Computed values

hybrid DFT (HSE06) run on NaIn3P2Te2 (space group P-4m2), -1% biaxial strain in the (001) plane finished: out-of-plane strain ε⊥ for the (001) orientation = 0.954 %
DFT (r2SCAN) run on ReRb₂CsO₄ (space group I4̄), ε_biax = +2.4% in the (001) plane finished: out-of-plane strain ε⊥ for the (001) orientation = -3.634 %
hybrid DFT (HSE06) run on HgCu₂SiSe₄ (space group I4̄2m), ε_biax = -3% in the (001) plane finished: out-of-plane strain ε⊥ for the (001) orientation = 3.829 %
DFT (r2SCAN) run on FeLaGe₃ (space group I4mm), ε_biax = -2.25% in the (001) plane finished: out-of-plane strain ε⊥ for the (001) orientation = 1.720 %
DFT (r2SCAN) run on Al₂GaP₂As (space group I4̄m2), ε_biax = +1.5% in the (001) plane finished: out-of-plane strain ε⊥ for the (001) orientation = -1.403 %
DFT (r2SCAN) run on Pd₂Nb₃ (space group I4/mmm), ε_biax = +3% in the (001) plane finished: out-of-plane strain ε⊥ for the (001) orientation = -2.363 %
DFT (r2SCAN) run on PoGa₂S₄ (space group I4/m), ε_biax = +2.4% in the (001) plane finished: out-of-plane strain ε⊥ for the (001) orientation = -0.415 %
DFT (r2SCAN) run on Sr₄Sb₂O (space group I4mm), ε_biax = +2.4% in the (001) plane finished: out-of-plane strain ε⊥ for the (001) orientation = -1.742 %
DFT-PBEsol run on AgCd₂Fe (space group P4/mmm), ε_biax = +1% in the (001) plane (remark: doubtful) finished: out-of-plane strain ε⊥ for the (001) orientation = -1.541 %
DFT (r2SCAN) run on CrV₇ (space group I4/mmm), ε_biax = -1.5% in the (001) plane finished: out-of-plane strain ε⊥ for the (001) orientation = 1.568 %
DFT (r2SCAN) run on AlCuNi₂ (space group I4/mmm), ε_biax = -0.5% in the (001) plane finished: out-of-plane strain ε⊥ for the (001) orientation = 0.734 %
DFT (r2SCAN) run on WBaSe₄ (space group I4₁/amd), ε_biax = +1% in the (001) plane finished: out-of-plane strain ε⊥ for the (001) orientation = -0.392 %
DFT (r2SCAN) run on Cu₂PS₄ (space group I4̄2m), ε_biax = -1.2% in the (001) plane finished: out-of-plane strain ε⊥ for the (001) orientation = 1.785 %
DFT (r2SCAN) run on Fe₂LaC₂ (space group I4/mmm), ε_biax = +4.5% in the (001) plane finished: out-of-plane strain ε⊥ for the (001) orientation = -4.351 %
DFT (r2SCAN) run on Si₃GeSn₂ (space group I4̄m2), ε_biax = +2% in the (001) plane finished: out-of-plane strain ε⊥ for the (001) orientation = -1.595 %
DFT (r2SCAN) run on ordered Sc₀.₅In₀.₅N (space group I4₁/amd), ε_biax = +0.75% in the (001) plane finished: out-of-plane strain ε⊥ for the (001) orientation = -0.631 %
DFT (r2SCAN) run on MgC₂ (magnesium acetylide) (space group P4₂/mnm), ε_biax = +1% in the (001) plane finished: out-of-plane strain ε⊥ for the (001) orientation = -0.673 %
hybrid DFT (HSE06) run on CuCaTeF (space group P4/nmm), ε_biax = -1.5% in the (001) plane finished: out-of-plane strain ε⊥ for the (001) orientation = 1.608 %
DFT (r2SCAN) run on Ni₃Nb₂Mg (space group P4/mmm), ε_biax = -1.6% in the (001) plane finished: out-of-plane strain ε⊥ for the (001) orientation = 1.712 %
DFT (r2SCAN) run on ordered Hf₁.₅Ti₀.₅Pd (space group P4mm), ε_biax = -1.6% in the (001) plane finished: out-of-plane strain ε⊥ for the (001) orientation = 2.724 %
hybrid DFT (HSE06) run on MnLiCsTe₂ (space group I4̄m2), ε_biax = +1.6% in the (001) plane (remark: not the ground state) finished: out-of-plane strain ε⊥ for the (001) orientation = -1.229 %
DFT-PBEsol run on MnCoCaGe₂ (space group I4̄m2), ε_biax = +0.5% in the (001) plane finished: out-of-plane strain ε⊥ for the (001) orientation = -0.480 %
DFT (r2SCAN) run on Sr₂GeO₄ (strontium orthogermanate) (space group I4/mmm), ε_biax = +2% in the (001) plane finished: out-of-plane strain ε⊥ for the (001) orientation = -1.307 %
DFT (r2SCAN) run on AgPd₂W (space group P4/mmm), ε_biax = -0.75% in the (001) plane finished: out-of-plane strain ε⊥ for the (001) orientation = 0.883 %